Calculated properties

CaIr2Si2 (space group I4/mmm) was studied in r2SCAN meta-GGA, where its states at the Fermi level per eV per atom of its element (Ca 3d) equals 0.21, its states at the Fermi level per eV per atom of its element (Ir 5d) equals 0.21 and its states at the Fermi level per eV per atom of its element (Si 3p) equals 0.17.

Within r2SCAN meta-GGA, MgCo3In2 (space group No. 123) is found to have a states at the Fermi level per eV per atom of its element (Co 3d) of 0.54, a states at the Fermi level per eV per atom of its element (In 5s) of 0.013 and a states at the Fermi level per eV per atom of its element (In 5p) of 0.15.

Within r2SCAN meta-GGA, Ba2CaPt (space group Pnna) is found to have a states at the Fermi level per eV per atom of its element (Ba 5d) of 0.47, a states at the Fermi level per eV per atom of its element (Ca 3d) of 0.20 and a states at the Fermi level per eV per atom of its element (Pt 5d) of 0.025.

Pd5AuH4 (space group No. 12) was studied in r2SCAN meta-GGA, where its states at the Fermi level per eV per atom of its element (Pd 4d) equals 0.29, its states at the Fermi level per eV per atom of its element (Au 5d) equals 0.13 and its states at the Fermi level per eV per atom of its element (H 1s) equals 0.073.

Sc2NiP (space group No. 38) was studied in r2SCAN meta-GGA, where its states at the Fermi level per eV per atom of its element (Sc 3d) equals 0.63, its states at the Fermi level per eV per atom of its element (Ni 3d) equals 0.29 and its states at the Fermi level per eV per atom of its element (P 3p) equals 0.062.

AgAuSe (space group C2/m) was studied in r2SCAN meta-GGA, where its states at the Fermi level per eV per atom of its element (Ag 4d) equals 0.021, its states at the Fermi level per eV per atom of its element (Au 5d) equals 0.022 and its states at the Fermi level per eV per atom of its element (Se 4p) equals 0.10.

Within r2SCAN meta-GGA, La6Pt4Sn (space group No. 63) is found to have a states at the Fermi level per eV per atom of its element (La 5d) of 0.65, a states at the Fermi level per eV per atom of its element (La 4f) of 0.081, a states at the Fermi level per eV per atom of its element (Pt 5d) of 0.061, a states at the Fermi level per eV per atom of its element (Sn 5s) of 0.021 and a states at the Fermi level per eV per atom of its element (Sn 5p) of 0.34.

Within r2SCAN meta-GGA, LaNi3Ga (space group No. 74) is found to have a states at the Fermi level per eV per atom of its element (La 5d) of 0.49, a states at the Fermi level per eV per atom of its element (La 4f) of 0.053, a states at the Fermi level per eV per atom of its element (Ni 3d) of 0.43, a states at the Fermi level per eV per atom of its element (Ga 4s) of 0.034 and a states at the Fermi level per eV per atom of its element (Ga 4p) of 0.45.

Sc12C5S (space group No. 12) was studied in r2SCAN meta-GGA, where its states at the Fermi level per eV per atom of its element (Sc 3d) equals 0.54, its states at the Fermi level per eV per atom of its element (C 2p) equals 0.045 and its states at the Fermi level per eV per atom of its element (S 3p) equals 0.016.

Sc6Ru5Pd (space group Immm) was studied in r2SCAN meta-GGA, where its states at the Fermi level per eV per atom of its element (Sc 3d) equals 0.43, its states at the Fermi level per eV per atom of its element (Ru 4d) equals 0.35 and its states at the Fermi level per eV per atom of its element (Pd 4d) equals 0.098.

EuCu (space group Pm-3m) was studied in r2SCAN meta-GGA, where its states at the Fermi level per eV per atom of its element (Eu 5d) equals 0.91, its states at the Fermi level per eV per atom of its element (Eu 4f) equals 0.70 and its states at the Fermi level per eV per atom of its element (Cu 3d) equals 0.074.

Within r2SCAN meta-GGA, Nb5Rh (space group No. 65) is found to have a states at the Fermi level per eV per atom of its element (Nb 4d) of 0.56 and a states at the Fermi level per eV per atom of its element (Rh 4d) of 0.40.